DFT results

[PBEsol ΔSCF on r2SCAN geometries] c-BN, Be–C complex (BeB–CN), charge 0, atom: B with 1 C at 1.55 Å and 3 N at 1.55 to 1.61 Å, 1.5 Å from the defect (remark: such values missed their lab check, which had only other elements): B 1s XPS chemical shift relative to the defect-free host = -0.87 eV